Calculated properties

Calculations on the reaction SiH3CH3(g) → SiH2CH3* + H* (dissociative adsorption) at the two atoms of one dimer (bare Si and bare Si) on clean Si(001)-2×1 at an in-plane strain of +1.5% (2.44 nm² slab cell) with transition-state theory on RPBE//r2SCAN+rVV10 (remark: r2SCAN+rVV10 missed its lab check on barriers) yield a lg(r/s⁻¹) per free surface site, gas → TS, 1 Torr, 400 °C of -0.2, a lg(r/s⁻¹) per free surface site, gas → TS, 1 Torr, 600 °C of 0.3, a lg(r/s⁻¹) per free surface site, gas → TS, 1 Torr, 800 °C of 0.6 and a lg(r/s⁻¹) per free surface site, gas → TS, 1 Torr, 1000 °C of 0.9.